Simulation summary

With r²SCAN+rVV10, we obtain for Y6Bi2Sb3Te in C2/m a resistivity times mean free path along worst axis of 45.5 ×10⁻¹⁶ Ω m².